{"formula": "BeCl2", "sg": "#122", "xc": "r2SCAN+U", "formation enthalpy [eV atom⁻¹]": -1.62, "expt.": "BeCl2 (α): formation enthalpy = -490.4 kJ/mol, or -1.694 eV/atom (298 K)"}